Calculated properties

With r²SCAN+rVV10, we obtain for wurtzite GaN with Gd on 33.3% of the cation sites ((0001) film at +2% biaxial strain, one quasi-random Ga32Gd16N48 cell) a mean biaxial stress (tension positive) of 4.5 GPa. Calculations on antipolar orthorhombic (Pbca) HfO2 with Y on 9.38% of the cation sites and V on 9.38% of the cation sites (stress-free, one quasi-random Hf26Y3V3O64 cell) with HSE06 on r²SCAN+rVV10 geometries (remark: not checked against measurements) yield a ΔE vs. Pca2_1 of 38.8 meV per formula unit. With ωB97M-V/C-PCM//B3LYP-D4, we obtain for acid hydrolysis of the Ge–O bond in the GeO₂ cluster model Ge(OH)₃-OGe(OH)₃ by aqueous H₃O⁺ (6 additional explicit water molecules, 1 M etchant, associative mechanism) (remark: this method missed its lab check; probably too high, as the hydronium must stay beside the bond) an effective activation Gibbs energy at 25 °C (maximum rise above the lowest preceding minimum, reactants included) of 54.2 kJ/mol and a common logarithm of the transition-state theory (TST) rate per bond per second in 1 molar etchant at 25 °C of 3.3. With DFT-r2SCAN, we obtain for Si on P's site at the P core of the Lomer edge dislocation in cubic InP (indium(III) phosphide) in F-43m, #216 (Burgers vector 1/2⟨110⟩, line along ⟨110⟩, glide plane (001), core structure: 5/7 ring, one defect per 16.7 Å of line) (remark: the crystal between the cell's cores is strongly sheared) a distance between silicon and its closest atom in the bulk, charge -1 of 2.53 Å and a q_Löwdin(Si), bulk, defect charge -1 of -0.29 e. With DFT-HSE06, we obtain for interstitial Fe in wurtzite GaN in P63mc (net spin 4 μB at charge +2 and 3 μB at charge +1) (remark: such values missed their lab check) a lattice relaxation energy in charge state +2, starting from the relaxed structure of charge state +1 of 0.64 eV, a Huang–Rhys S of the final charge state +2 after a vertical transition at the geometry of charge state +1 of 15, a ħΩ (charge +2, +2/+1 configuration coordinate) of 36 meV, a lattice relaxation energy in charge state +1, starting from the relaxed structure of charge state +2 of 0.68 eV, a Huang–Rhys S of the final charge state +1 after a vertical transition at the geometry of charge state +2 of 17 and a ħΩ (charge +1, +2/+1 configuration coordinate) of 36 meV. With DFT-r2SCAN, we obtain for an O atom (bonded to 3 In and 1 Ga; 3.16 Å from the defect) at an O vacancy (charge +2; the missing O was bonded to 2 In and 2 Ga; nearest metals In at 1.8 Å, Ga at 2.1 Å, In at 2.2 Å, Ga at 2.6 Å and Ga at 3.4 Å) in amorphous InGaO_x (In/Ga = 2/1) (remark: not checked against measurements; a learned potential made the glass; includes a lasting rearrangement of the glass; without the cell's charged background, about 0.2 eV higher per unit of positive charge; with the core hole its sign may differ) an initial-state oxygen 1s core-electron binding energy minus its mean value in the film without defects of 0.04 eV and a change in the atom's initial-state O 1s binding energy on introducing the defect of -0.14 eV. With PBE0-D3(BJ)//ωB97X-D3(BJ), we obtain for Ti(CH₃)Cl₃ + SiH₂Cl₂ → TiHCl₃ + SiHCl₂CH₃ (gas-phase ligand exchange) (remark: not checked against measurements) a Δ_rH(298 K) of 2.8 kJ/mol. Calculations on thermal ALD of Ru on Ru(0001) from RuH2(PF3)4, then HCOOH (doses: 10 Pa for 2 s then 100 Pa for 10 s, with 5 s purges) with a mean-field microkinetic model on r²SCAN+rVV10//rev-vdW-DF2 (worse than guessing on published processes) (remark: this model missed its lab check; unlimited, CVD-like growth from an endless supply of gas, with solid RuO2 favoured) yield a net growth per cycle of ruthenium at a deposition temperature of 200 °C of 0.30 atoms/nm². With LAK on r²SCAN geometries, we obtain for α-Ga2O3 (R-3c) with Ce on 3.12% of the Ga sites (1.3×10²¹ cm⁻³) (periodic array of neutral dopants, at the undoped r2SCAN lattice, no spin-orbit coupling) (remark: not checked against measurements; dopant states pin the Fermi level, so the carrier count is an estimate; the valence band edge is ill-defined) a mean energy of the second-lowest majority-spin Ce f level in the conduction band (above the valence band edge) of 5.67 eV, a bottom of the second-lowest majority-spin Ce f level in the conduction band (above the valence band edge) of 5.57 eV, a top of the second-lowest majority-spin Ce f level in the conduction band (above the valence band edge) of 5.77 eV, a filling of the second-lowest majority-spin Ce f level in the conduction band of 0.0 % and a share on Ce of the second-lowest majority-spin Ce f level in the conduction band of 90 %. Calculations on a C atom (bonded to 3 H and N; one of 2 alike) of intact adsorbed Me2NNH2 on bare Cu(111) (coverage 1.14 per nm²) with r²SCAN ΔSCF on r²SCAN+rVV10 geometries (remark: not checked against measurements) yield an initial-state part of the C 1s shift (relative to C bonded to 3 H and N in gaseous Me2NNH2, a mean over 2 such atoms, after adding the adsorbate-free surface's work function) of 2.09 eV. With r²SCAN+rVV10, we obtain for the band of the S-H stretch of SH bonded to Hf (one mode per cell) at the reacting site after the step O-Hf(OMe)3* + H2S → O-Hf(OMe)2(SH)* + MeOH (earlier: Hf(OMe)4 monomer binds at O-H and loses OMe as MeOH) on α-cristobalite SiO2(101) with 4.9 single silanols per nm² (1.6 nm² cell) (remark: the product may have lower forms) an average length of the stretching bonds of 1.341 Å and a Cartesian force constant of the bonded pair projected onto the bond axis of 25.6 eV/Å². With ωB97X-D3(BJ), we obtain for the gas-phase oxidative addition RhCp(CO) + H2S → RhHCp(SH)(CO) a singlet TS entropy relative to isolated reactants (T = 298 K, p = 1 bar) of -151.6 J/(mol K) and a change in zero-point energy on going from the free reactants to the singlet transition state of 7.1 kJ/mol.